Computed values

Task: estimate the r2SCAN with spin–orbit coupling result for negative charge carriers (e⁻) in CdInSbTe (space group R3m) (remark: The undoped crystal's own electrons and holes change the coefficient by 10 μV/K or more up to 10¹⁸ per cm³ at 900 K, and the second set's often at heavier doping and lower temperature too. Those values hang on the gap, and on giving electrons and holes the same relaxation time. r2SCAN usually makes a gap too narrow. HSE06 gives these bands a gap of 0.55 eV).
Answer: Seebeck coefficient (1e+18 cm⁻³ doping, 300 K) -113 μV/K and Seebeck coefficient (1e+19 cm⁻³ doping, 300 K) -39 μV/K

Q: What does HSE06 with spin–orbit coupling give for negative charge carriers (e⁻) in ZrW2O8 (space group P-3m1)?
A: The Seebeck coefficient (1e+18 cm⁻³ doping, 300 K) is -510 μV/K, the Seebeck coefficient (1e+19 cm⁻³ doping, 300 K) is -315 μV/K, the Seebeck coefficient (1e+20 cm⁻³ doping, 300 K) is -147 μV/K and the Seebeck coefficient (1e+21 cm⁻³ doping, 300 K) is -59 μV/K.

Task: estimate the HSE06 with spin–orbit coupling result for electrons in YScIn2O6 (space group R3).
Answer: Seebeck coefficient (1e+18 cm⁻³ doping, 300 K) -372 μV/K, Seebeck coefficient (1e+19 cm⁻³ doping, 300 K) -184 μV/K and Seebeck coefficient (1e+20 cm⁻³ doping, 300 K) -54 μV/K

Task: estimate the HSE06 with spin–orbit coupling result for negative charge carriers (e⁻) in Ba5B4O10F2 (space group C2/c).
Answer: Seebeck coefficient (1e+18 cm⁻³ doping, 300 K) -436 μV/K, Seebeck coefficient (1e+19 cm⁻³ doping, 300 K) -245 μV/K, Seebeck coefficient (1e+20 cm⁻³ doping, 300 K) -107 μV/K and Seebeck coefficient (1e+21 cm⁻³ doping, 300 K) -26 μV/K